Relaxed structures from a DFT study of the gas-phase protolysis ZnCl2 + (CH3)3CNH2 → Zn((CH3)3CNH)Cl + HCl

They can include metastable forms and fragments. Learned potentials proposed many of the starting structures.

A free molecule (4 C, 1 Cl, 10 H, 1 N and 1 Zn atoms, singlet), relaxed in ωB97X-D3(BJ):
17
pbc="F F F"
Zn 1.007 -1.786 1.677
C 0.277 1.721 -0.207
H 0.023 2.086 -1.215
H -0.26 2.347 0.525
H 1.357 1.857 -0.042
C -0.108 0.244 -0.029
C 0.685 -0.615 -1.02
H 0.481 -0.324 -2.062
H 0.411 -1.682 -0.923
H 1.769 -0.509 -0.845
C -1.613 0.066 -0.285
H -1.897 0.403 -1.296
H -1.899 -0.992 -0.176
H -2.198 0.651 0.444
N 0.246 -0.191 1.324
H -0.24 0.329 2.04
Cl 1.96 -3.606 2.091

The reactants' complex (4 C, 2 Cl, 11 H, 1 N and 1 Zn atoms, singlet), relaxed in ωB97X-D3(BJ):
19
pbc="F F F"
Zn 1.293 -1.248 1.855
Cl 0.1 -2.851 2.677
Cl 3.323 -0.629 1.522
C -1.617 0.828 -0.652
H -1.699 0.96 -1.742
H -1.775 1.811 -0.18
H -2.427 0.153 -0.331
C -0.245 0.256 -0.282
C -0.062 -1.142 -0.879
H 0.957 -1.523 -0.693
H -0.203 -1.114 -1.969
H -0.784 -1.857 -0.455
C 0.877 1.192 -0.732
H 1.86 0.813 -0.414
H 0.874 1.282 -1.829
H 0.74 2.202 -0.311
N -0.149 0.119 1.208
H -1.008 -0.289 1.573
H -0.056 1.038 1.632
